| Formula | Symmetry | Case | Method | Remark | Surface energy γ [J m-2] |
|---|---|---|---|---|---|
| Mg2NiGa3 | Cmcm | (010) surface, 8.5 Å film | DFT-LDA | doubtful: it includes the strain energy of another functional's geometry | 1.2 |
| ScTi3In3(0001) surface | P63/m | 11.7 Å thin film | PET-MAD-S 1.6 (machine-learned potential) | - | 1.3 |
| TaRh2(101) surface | I41/amd | 7.6 Å thin film | MACE-MPA-0 (machine-learned potential) | - | 2.6 |
| Cs2PdAuO4(010) surface | Amm2 | 10.4 Å thin film | BLYP | doubtful: it includes the strain energy of another functional's geometry | 0.2 |
| MgB4(001) surface | Pnma | 7.4 Å thin film | DFT-LDA | doubtful: it includes the strain energy of another functional's geometry | 2.4 |
| Sr2Cu2ZnO2Se2(100) surface | I4/mmm | 6.0 Å thin film | HSE06 hybrid DFT | - | 0.8 |
| Rh4Pd(001) surface | Immm | 6.7 Å thin film | DFT (PBEsol) | - | 2.8 |
| Ti3In(100) surface | I4/mmm | 6.0 Å thin film | MACE-MPA-0 (machine-learned potential) | - | 1.6 |
| ScZr2Au6(010) surface | C2/m | 7.7 Å thin film | r2SCAN meta-GGA | - | 1.0 |
| CoNi2(001) surface | Immm | 11.0 Å thin film | r2SCAN meta-GGA | doubtful: it includes the strain energy of another functional's geometry | 2.5 |
| Y2Sc2AlN5 | C2/m | (100) surface, 9.4 Å film | PET-OMAD-S (machine-learned potential) | - | 2.7 |
| TaNi4Ga(100) surface | C2/m | 4.2 Å thin film | vdW-DF3-opt1 | doubtful: it includes the strain energy of another functional's geometry | 2.1 |